Computed values

[DFT-r2SCAN] monoclinic Cu₂SiS₃: bulk elastic modulus = 89 GPa